compound & space group & system & method & remark & surface energy γ [J m⁻²] \\
\hline
AgNiAl intermetallic & No. 107 & (110) surface plane, t_film = 8.5 Å & GGA-PBE & - & 1.19 \\
(11-20) ZnGeN2 surface & No. 156 & t_film = 7.9 Å & GGA-PBEsol & - & 1.24 \\
Sr2LaTaAs4 (strontium lanthanum tantalum arsenide) & No. 12 & (100) surface plane, t_film = 7.1 Å & r²SCAN & doubtful: it includes the strain energy of another functional's geometry & 1.26 \\
TaNbAs4 (tantalum niobium arsenide) & No. 8 & (010) surface plane, t_film = 10.1 Å & LDA & doubtful: it includes the strain energy of another functional's geometry & 1.92 \\
PtNiSi2 (platinum nickel silicide) & No. 31 & (100) surface plane, t_film = 7.0 Å & GGA-PBE & doubtful: it includes the strain energy of another functional's geometry & 1.68 \\
(110) GeSiO4 surface & No. 20 & t_film = 5.0 Å & GGA-PBE & doubtful: it includes the strain energy of another functional's geometry & 0.57 \\
(11-20) Na6SbBi surface & No. 187 & t_film = 10.9 Å & GGA-PBE & - & 0.32 \\
BaSrGa3Al intermetallic & No. 156 & (11-20) surface plane, t_film = 6.6 Å & LDA & doubtful: it includes the strain energy of another functional's geometry & 1.07 \\
(11-20) Al2CTe surface & No. 160 & t_film = 7.2 Å & r²SCAN & doubtful: it includes the strain energy of another functional's geometry & 0.51 \\
TiAu4 & I4/m & (001) surface, 4.0 Å film & GGA-PBE & doubtful: it includes the strain energy of another functional's geometry & 1.45 \\
(10-10) hexagonal close-packed Sr surface & - & t_film = 7.2 Å & r²SCAN+D4 & doubtful: it includes the strain energy of another functional's geometry & 0.40 \\
OsRuAl4 intermetallic & No. 12 & (100) surface plane, t_film = 16.7 Å & PET-MAD-S 1.6+D3(BJ) (machine-learned potential) & - & 2.14 \\
Cs2TiBrICl4 & I4mm & (100) surface, 11.1 Å film & GGA-PBE & doubtful: it includes the strain energy of another functional's geometry & 0.03 \\
sinoite (Si2N2O) & - & (110) surface plane, t_film = 9.4 Å & GGA-PBEsol & - & 1.92 \\
AuInSe2 (gold indium selenide) & No. 160 & (11-20) surface plane, t_film = 8.6 Å & PET-OMAD-S (machine-learned potential) & - & 0.12 \\
NaC (sodium carbide) & No. 142 & (110) surface plane, t_film = 4.8 Å & PET-OMat-S (machine-learned potential) & - & 0.39 \\
AuYS2 (gold yttrium sulfide) & No. 156 & (11-20) surface plane, t_film = 4.4 Å & r²SCAN & doubtful: the cells may differ in a second way, such as a distortion that only some of them made, so their differences needn't come from the stated change & 0.22 \\
Hf2Ta3C5 (hafnium tantalum carbide) & No. 139 & (110) surface plane, t_film = 6.8 Å & r²SCAN+rVV10 & doubtful: it includes the strain energy of another functional's geometry & 1.97 \\
HfTiO4 & P21 & (100) surface, 14.6 Å film & GGA-PBEsol & - & 1.45 \\
CrSb2 & Pnnm & (001) surface, 4.7 Å film & MACE-MPA-0 (machine-learned potential) & - & 0.68 \\
FeCoNi intermetallic & No. 44 & (100) surface plane, t_film = 6.2 Å & EAM (force field) & - & 2.02 \\
(001) rock-salt YN surface & - & t_film = 9.7 Å & GGA-PBEsol & - & 1.13 \\
MgNi2P (magnesium nickel phosphide) & No. 62 & (100) surface plane, t_film = 12.8 Å & MACE-MPA-0 (machine-learned potential) & - & 1.51 \\
PdAg3 & Pnnm & (100) surface, 10.0 Å film & optB86b-vdW & doubtful: it includes the strain energy of another functional's geometry & 1.26 \\
InAlO3 (indium aluminum oxide) & No. 161 & (11-20) surface plane, t_film = 10.4 Å & GGA-PBEsol & doubtful: it includes the strain energy of another functional's geometry & 1.46 \\
(11-20) SnGeTe2 surface & No. 160 & t_film = 10.7 Å & SevenNet-l3i5 (machine-learned potential) & - & 0.32 \\
AgCoAl intermetallic & No. 107 & (110) surface plane, t_film = 6.1 Å & GGA-PBEsol & - & 1.75 \\
ScNbSi2 (scandium niobium silicide) & No. 26 & (010) surface plane, t_film = 10.4 Å & GGA-PBE & - & 1.90 \\
OsSe2 (osmium selenide) & No. 58 & (010) surface plane, t_film = 14.9 Å & PW91 & doubtful: it includes the strain energy of another functional's geometry & 1.15 \\
Cu3In2AlO6 (copper indium aluminum oxide) & No. 12 & (100) surface plane, t_film = 21.4 Å & LDA & doubtful: it includes the strain energy of another functional's geometry & 2.11 \\
(100) tetragonal SrTiO3 surface & - & t_film = 8.2 Å & GGA-PBEsol & - & 1.13 \\
Y2Pd2Pb & P4/mbm & (100) surface, 11.6 Å film & PET-OMAD-S (machine-learned potential) & - & 1.16 \\